With r2SCAN+U, we obtain for orthorhombic LiMnO2 (Pmmn, no. 59) a net magnetization of 0.00 μB per atom. With r2SCAN, we obtain for monoclinic Ca3P2F (C2/c, no. 15) a single-crystal elastic constant C11 of 80.9 GPa, a single-crystal elastic constant C12 of 33.1 GPa, a single-crystal elastic constant C13 of 23.4 GPa, a single-crystal elastic constant C22 of 68.7 GPa, a single-crystal elastic constant C23 of 22.8 GPa and a single-crystal elastic constant C33 of 106 GPa. Calculations on hexagonal BaIr2 (P6/mmm, no. 191) with r2SCAN yield an unscreened Drude plasma frequency ħω_p of 3.94 eV, a lowest principal unscreened plasma frequency of 1.03 eV, an energy of the lowest plasmon mode of 10.58 eV, a percentage of solar radiation absorbed by an opaque slab of 54 %, a T_vis of a 10 nm film of 27 % and a bandwidth of hyperbolic dispersion of 0.19 eV. Calculations on orthorhombic ScCu2Au (Pmmn, no. 59) with r2SCAN yield an unscreened Drude plasma frequency ħω_p of 4.64 eV, a lowest principal unscreened plasma frequency of 3.99 eV, an energy of the lowest plasmon mode of 12.44 eV, a percentage of solar radiation absorbed by an opaque slab of 42 %, a T_vis of a 10 nm film of 32 % and a bandwidth of hyperbolic dispersion of 0.00 eV. With r2SCAN, we obtain for cubic BaCaPt4 (F-43m, no. 216) an interband imaginary permittivity ε″ at 3 eV of 11 and an interband imaginary permittivity ε″ at 5 eV of 6.5. With r2SCAN, we obtain for hexagonal PaHg (P-6m2, no. 187) a PDOS(EF) of protactinium 6d orbitals per eV per atom of Pa of 0.63, a PDOS(EF) of protactinium 5f orbitals per eV per atom of Pa of 1.99 and a PDOS(EF) of mercury 5d orbitals per eV per atom of Hg of 0.028. Calculations on trigonal K3NaCo2Cl8 (P-3m1, no. 164) with r2SCAN+U+rVV10 yield a me* (DOS) of 9.2 m_0, an effective density of states in the conduction band at 300 K of 7e+20 cm^-3, an energy distance to the next-lowest conduction band with the same spin orientation of 0.05 eV, an effective hole mass of 22 m_0, a m*_DOS,h of 12 m_0 and a valence-band effective DOS at 300 K of 1e+21 cm^-3. With r2SCAN, we obtain for monoclinic La2Ru2Cu (C2/c, no. 15) a Fermi-level density of states of 0.58 per eV per atom.